[PBE+D3(BJ)] TaWS2Se2 in P3m1, +3% biaxial strain in the (0001) plane, other dimensions held: electronic density of states near the Fermi level (within about 0.2 eV) = 0.436 states/eV per atom, strain energy = 25.15 meV/atom, ⟨σ∥⟩ (tension positive) = 6.743 GPa
[GGA-PBE] RuO2 (ruthenium oxide) in I41/amd: electronic density of states near the Fermi level (within about 0.2 eV) = 0.667 states/eV per atom
[DFT-LDA] Ag2CoGeO4 in P-3m1, +2% biaxial strain in the (10-10) plane, other dimensions held: electronic density of states near the Fermi level (within about 0.2 eV) = 0.323 states/eV per atom
[GGA-PBEsol] SnGe in P63/mmc: electronic density of states near the Fermi level (within about 0.2 eV) = 0.524 states/eV per atom
[r²SCAN] B33 ZrNi, at 10 GPa: electronic density of states near the Fermi level (within about 0.2 eV) = 0.570 states/eV per atom, mean Fermi speed = 3.574 10⁵ m/s
[GGA-PBE] Cu2OSe in P-4m2: electronic density of states near the Fermi level (within about 0.2 eV) = 0.442 states/eV per atom, mean Fermi speed = 4.627 10⁵ m/s
[DFT-LDA] HfW2VN2 (hafnium tungsten vanadium nitride) in P4mm, at 8 GPa: electronic density of states near the Fermi level (within about 0.2 eV) = 0.419 states/eV per atom
[GGA-PBE] Co2FeCd in P4/mmm: electronic density of states near the Fermi level (within about 0.2 eV) = 0.896 states/eV per atom, mean Fermi speed = 2.581 10⁵ m/s, spin polarisation near the Fermi level = -53.98 %, maximum local spin moment = 2.691 Bohr magnetons
[revTPSS] GaNiO3 (gallium nickel oxide) in R-3 (remark: not the ground state; doubtful: the run may have ended in a false, metastable or unconverged electronic or spin state): electronic density of states near the Fermi level (within about 0.2 eV) = 0.697 states/eV per atom, maximum local spin moment = 0.825 Bohr magnetons
[WC] L12 Pd3Pt: electronic density of states near the Fermi level (within about 0.2 eV) = 1.993 states/eV per atom, mean Fermi speed = 2.663 10⁵ m/s
[GGA-PBE] antifluorite Mg2Pb, -0.75% biaxial strain in the (001) plane (remark: doubtful: the k-mesh, or the interpolation on it, may be too coarse): electronic density of states near the Fermi level (within about 0.2 eV) = 0.110 states/eV per atom
[GGA-PBE] Ti3VSi2Ge2 in Pmmm, +1.6% biaxial strain in the (001) plane (remark: doubtful: the average over energy may be far from the value at the Fermi level itself, and can even change the other way): electronic density of states near the Fermi level (within about 0.2 eV) = 0.680 states/eV per atom